HN(CH3)2_ads on ruthenium (10-11) was studied in rev-vdW-DF2, where its closest N(ads)–Ru(surf) contact equals 2.21 angstrom and its intramolecular C–N bond length of the adsorbed species equals 1.48 angstrom.